First-principles data

We ran r²SCAN on RbIrSbO6 in P312, trigonal and found that its lattice constant a is 5.268 Å, its c-axis length is 6.341 Å, its D_calc is 5.399 g cm⁻³, its average nearest-neighbor distance ⟨d_NN⟩ is 2.057 Å, its shortest Sb–X distance (X in the first shell) is 2.005 Å and its first-shell Sb bond distance (max.) is 2.005 Å.
When Ca2LaInS4 in Imma, orthorhombic (Imma atomic arrangement with 62% mixed pairs) is calculated with HSE06 (remark: doubtful: it includes the strain energy of another functional's geometry), the energy relative to the ordered P2/m structure is 10.19 meV/atom.
When C6H4ClNO in P21 (+2% biaxial strain in the (100) plane) is calculated with r²SCAN+D4, the energy relative to the unstrained structure is 0.467 meV/atom and the mean in-plane normal stress in the tension-positive convention is 0.302 GPa.
We ran rVV10 on NbReS3Se in P3m1, trigonal and found that its formation energy is -0.61 eV per atom.
We ran revM11 on YS2 in C2/m, monoclinic and found that its calculated smallest direct gap is 8.050 eV.
We ran PBEsol on Y5P4Sb in R-3m (-1.5% biaxial strain in the (10-10) plane) and found that its DOS near E_F (about ±0.2 eV) is 0.176 states/eV per atom, its energy relative to the unstrained structure is 5.464 meV/atom and its mean in-plane normal stress in the tension-positive convention is -2.539 GPa.
We ran r²SCAN on Sb2B2P3As in P3m1, trigonal and found that its D_calc is 4.840 g cm⁻³, its average nearest-neighbor distance ⟨d_NN⟩ is 2.190 Å, its lattice constant a is 3.174 Å, its c-axis length is 17.03 Å and its average nearest-neighbor distance at the 4-coordinate Sb site is 3.029 Å.
When PrSCl in P4/nmm, tetragonal (+1.2% [110]/[001] shear strain) is calculated with PBEsol+SOC, the net magnetic moment μ is 0.65 μB/atom.